Simulation summary

## TaCuAgLiTe₄ in P222
PET-OMat-S (machine-learned potential) results
maximum phonon frequency at Γ (simulation cell): 331.5 1/cm
Ag₂CuTaTe₄–Li₂CuTaTe₄ mixing energy (P4̄2m endmembers as reference): -5.337 meV per atom

## 2H-CuScO₂
HSE06 results
calculated maximum gap around the Fermi energy: 3.718 eV
calculated energy of the lowest unoccupied state relative to the highest occupied state: 3.718 eV
experiment: CuScO2 (phase not stated): optical gap 3.3 eV

## lead tin sulfide (Pb₂SnS₃) in Immm, (100) surface plane, 4.1 Å thick film
TPSS results
ionization potential (IP): 4.77 eV

## RbLuPo2 in R-3m
r²SCAN results
V/N: 39.0 Å³/atom

## gallium sulfide (Ga₂S₅) in C2/m
LDA results
hole effective mass (harmonic mean over directions): 0.880 m0

## yttrium iridium antimonide (Y₅Ir₂Sb) in I4/mcm
v2-sregTM results
density of electronic states g(E) within roughly 0.4 eV on either side of the Fermi level: 0.873 states/eV per atom

## ilmenite TiNiO₃ in R3̄, Hf_{Ti} center, 1/8 substitution
r²SCAN+rVV10 results
remark: not the ground state; doubtful: it includes the strain energy of another functional's geometry
substitutional energy: -0.59 eV

## V₆Ge₂P in P31m, v_{V}⁰ center (14-fold site), 27-atom supercell
PBEsol results
density of electronic states g(E) within roughly 0.4 eV on either side of the Fermi level: 0.803 states/eV per atom

## Au₂Ag₃Zn₆ intermetallic, thin film exposing the (001) face, film thickness ~10 Å, plane indexed on the ordered lattice, Pt replacing the outermost Au atoms
HSE06 results
density of electronic states g(E) within roughly 0.2 eV on either side of the Fermi level: 0.274 states/eV per atom

## In₄NAs₂Sb in R3m, N_{As}⁰ center (site 1 of 2), 32-atom supercell
r²SCAN results
average outward relaxation of the first-neighbor shell around the defect: -0.337 Å
maximum change in position of a host atom: 0.359 Å

## Ba₂Pt₄InSn intermetallic in P3̄m1, (101̄0) surface plane, 12.0 Å thick film
HSE12 results
remark: doubtful: it includes the strain energy of another functional's geometry
surface energy γ: 1.15 J/m²

## nickel tantalum oxide (NiTa₂O₆) in P4₂/mnm, (001) surface plane, 9.0 Å thick film
HSE06 results
highest spin moment of any atom: 1.750 Bohr magnetons

## stannite Cu2ZnGeSe4 in I-42m, Na substituting for Cu, 1 in 8
HSE06 results
remark: doubtful
calculated maximum gap around the Fermi energy: 0.939 eV
experiment: undoped Cu2ZnGeSe4 (tetragonal): band gap 1.63 eV

## ordered Sn₀.₂₅Ge₀.₇₅(110) slab in Pmm2, 10.6 Å slab, dangling bonds saturated with H
EV93 results
ionization potential (IP): 4.33 eV

## Co₂AuCu₃Sn₆ intermetallic in P312
HSE06 results
remark: doubtful: it includes the strain energy of another functional's geometry
enthalpy of formation: 0.06 eV per atom

## ordered Hf₀.₅Zr₀.₅GeAs in P4mm, Hf_{Zr}⁰ center, 24-atom simulation cell, with respect to the elemental phases
HSE06 results
remark: doubtful: it includes the strain energy of another functional's geometry
ΔE_f: 0.32 eV

## Cu₈Li₅Zn intermetallic in C2/m
HSE06 results
density of electronic states g(E) within roughly 0.4 eV on either side of the Fermi level: 0.236 states/eV per atom

## calcium antimonide (CaSb) in P6̄2m, Caᵢ⁰ center, Sb-rich limit, 36-atom supercell
r²SCAN results
remark: doubtful: the cell's symmetry or starting geometry may have kept it from a lower structure
ΔE_f: 1.26 eV

## uranium cobalt boride (UCo₄B) in P6/mmm, Y_{U} center (18-fold site), 1/6 substitution
r²SCAN results
remark: doubtful
density of electronic states g(E) within roughly 0.4 eV on either side of the Fermi level: 0.921 states/eV per atom
degree of spin polarisation around E_F: -57.19 %
total spin moment m_s of the cell: 10.92 Bohr magnetons
highest spin moment of any atom: 2.267 Bohr magnetons

## IrSF in R3m, I_{S} center, 1/16 substitution
LDA results
remark: doubtful: the moment doesn't fit the electron count, so bands are partly filled on this k-mesh
total spin moment m_s of the cell: 0.848 Bohr magnetons
highest spin moment of any atom: 0.119 Bohr magnetons

## ordered Cd₀.₇₅Hg₀.₂₅Te in I4̄2m
DD-RSH-CAM results
calculated maximum gap around the Fermi energy: 1.265 eV
calculated energy of the lowest unoccupied state relative to the highest occupied state: 1.265 eV
experiment: Cd0.75Hg0.25Te (alloy, F-43m): optical gap 1.15 eV (film, electrodeposited as x = 0.72, annealed at 300 C with Hg loss, optical absorption)

## ZrTiMoPd intermetallic in F4̄3m
EAM (force field) results
longitudinal sound velocity v_l (polycrystalline): 5.197 km/s
v_t (polycrystal): 2.209 km/s
Debye temperature Θ_D from the average sound velocity: 283.4 K

## calcium lanthanum nitride (Ca₂LaN₂) in C2/m
vdW-DF2 results
calculated VBM–CBM gap: 0.00 eV

## TiFe₂Rh intermetallic in F4̄3m, (110) surface plane, 4.2 Å thick film
vdW-DF results
remark: doubtful
density of electronic states g(E) within roughly 0.2 eV on either side of the Fermi level: 0.915 states/eV per atom
degree of spin polarisation around E_F: -31.33 %
highest spin moment of any atom: 2.712 Bohr magnetons